Calculated properties

α-cristobalite SiO2(101) with 4.9 single silanols per nm², band of the Si-O stretch of O bonded to Hf and Si (mixed with the Hf-O stretch of O bonded to Hf and Si; one mode per cell) at the reacting site before the step Hf-O-H* + Ti(OMe)4 → Hf-O-Ti(OMe)3* + MeOH (earlier: HfCl4 binds at O-H and loses Cl as HCl, then H2O replaces the grafted group's Cl with OH, releasing HCl (three times)), 1.6 nm² cell by rev-vdW-DF2 (remark: such values missed their lab check in r2SCAN+rVV10) → harmonic normal-mode frequency 1019 1/cm
hydroxylated (-111)-oriented monoclinic HfO2 surface with 2.3 × 10¹⁴ terminal and 2.3 × 10¹⁴ bridging OH per cm², band of the O-H stretch of OH bonded to Hf (one mode per cell) at the reacting site after the step O-H* + O-Hf(OH)3* → (O)2Hf(OH)2* + H2O (earlier: HfCl4 binds at O-H and loses Cl as HCl, then H2O replaces the grafted group's Cl with OH, releasing HCl (three times)), cell area 1.3 nm² by r²SCAN+rVV10 (remark: such values missed their lab check in r2SCAN+rVV10; the product may have lower forms) → harmonic normal-mode frequency 3925 1/cm, Morse-estimated fundamental ν01 3740 1/cm, harmonic frequency with H replaced by D 2861 1/cm
amorphous InGaZnO4 with 6.9 OH/nm², band of the C-C stretch of CH3 bonded to C (the lower in wavenumber of 2 such; 2 modes per cell) at the reacting site before the step O-SiH2(NEt2)* + H2O → O-SiH2(OH)* + HNEt2 (earlier: SiH2(NEt2)2 binds at O-H and loses NEt2 as HNEt2), cell area 1.2 nm² by PBEsol (remark: such values missed their lab check in r2SCAN+rVV10; one small patch, and a learned potential made the glass) → mean harmonic wavenumber weighted by IR intensity 906 1/cm